Simulation summary

PbGe$_{3}$S$_{4}$ (space group Pmmm, No. 47) | PBEsol | E$_{f}$ -0.3 eV/atom
ZrPd$_{2}$In (space group P4/mmm, No. 123) | HSE06 | calculated energy band gap 0.0 eV [lab value: ZrPd2In (Heusler, Fm-3m): band gap 0 eV (a metal, no gap)]
Ta$_{2}$CrCo (space group P4/mmm, No. 123) | HSE06 | E$_{f}$ 0.2 eV/atom
C$_{4}$H$_{8}$N$_{3}$O$_{4}$P (space group P1, No. 1) | HSE06+D3 | calculated energy band gap 4.6 eV